First-principles data

1. ordered Ge0.75Si0.25 (Pmma, no. 51), point defect Al_Ge (site 3 of 3), on 1 of 24 sublattice sites: DFT-LDA (remark: doubtful: it includes the strain energy of another functional's geometry) substitution energy E_sub 0.56 eV
2. ScTaO4 (Pmn21), (100) surface, 5.9 Å film: r²SCAN+rVV10 (remark: doubtful: it includes the strain energy of another functional's geometry) surface energy per unit area 0.66 J/m2
3. Ag2AlGaTe4 (P21): r2SCAN meta-GGA formation energy -0.34 eV atom⁻¹
4. Co3Fe2Ge (P-3m1, no. 164), (10-10) slab, 10.3 Å thick film: r²SCAN+rVV10 calculated bandgap 0.00 eV